DFT results

Fe2SnSi in P-6m2 by r2SCAN meta-GGA → net spin moment 0.96 μB per atom
ordered Sb$_2$Se$_{1.5}$Te$_{1.5}$, ultrathin sheet by HSE06@PBE → calculated minimum direct band gap 0.885 eV
Ta2AsP in Imm2, +2.25% uniaxial strain along [100] by DFT (PBEsol) (remark: doubtful) → average DOS within approximately ±0.2 eV of the Fermi level 0.141 states/eV per atom
tetragonal HgN$_2$Ti$_2$ in No. 99, external pressure of 5 GPa by DFT (PBEsol) → atomic volume 15.2 Å3/atom
orthorhombic ordered Ta$_{0.5}$Nb$_{0.5}$O$_2$ in No. 65 by DFT (PBEsol) → average DOS within approximately ±0.2 eV of the Fermi level 0.461 states/eV per atom
orthorhombic Co$_4$NiPd$_3$ in No. 38, biaxial ε$_∥$ = -3%, (001) plane by DFT (PBE) → average DOS within approximately ±0.2 eV of the Fermi level 0.942 states/eV per atom, spin polarisation near the Fermi level -69.45 %, largest local magnetic moment (spin contribution) 1.840 μ_B
AuHgPb8 in C222 by DFT (PBE) → atomic volume 31.1 Å3/atom
CdHgAsCl in P3m1, at 1.5 GPa by r2SCAN meta-GGA → average DOS within approximately ±0.2 eV of the Fermi level 0.139 states/eV per atom
monoclinic ordered W$_{0.5}$Mo$_{0.5}$Si$_2$ in No. 12, +2% [100] uniaxial strain by PET-OMat-S (machine-learned potential) → strain-induced change in total energy 6.724 meV/atom, uniaxial stress (+ tensile, − compressive) 7.794 GPa
rock-salt RbBr in Fm-3m, at 1 GPa by GW (G0W0@PBE) → calculated minimum direct band gap 6.835 eV; vs experimental value: RbBr (rock salt, Fm-3m) at ambient pressure: band gap = 7.2 eV (mostly low-temperature values)
RbBiO2 in R-3m by SCAN → m$_e$* 0.34 m₀
Ca2RuNbO6 in P4/mmm by SevenNet-l3i5 (machine-learned potential) → softest optical mode frequency at q = 0 (negative if unstable) -82.95 cm^-1
orthorhombic copper zinc tin selenide in No. 25 by DFT (PBEsol) → calculated bandgap energy 0.00 eV; vs experimental value: Cu2ZnSnSe4 (I-4): band gap = 1.0 eV (direct)
rhombohedral MoTi in No. 166, external pressure of 6 GPa by DFT (PBE) → atomic volume 15.8 Å3/atom
orthorhombic ordered Zr$_{0.5}$Ti$_{0.5}$O$_2$ in No. 65 by DFT (PBEsol) → reciprocal of the direction-averaged inverse hole effective mass 1.952 m₀
rhombohedral Mo$_3$Ta$_5$ in No. 155 by AM05 → average DOS within approximately ±0.2 eV of the Fermi level 1.058 states/eV per atom